Q: What does LDA give for Al2 In1 N5 Sc2 [Immm] (remark: doubtful)?
A: The directionally averaged hole effective mass (harmonic mean) is 0.507 mₑ.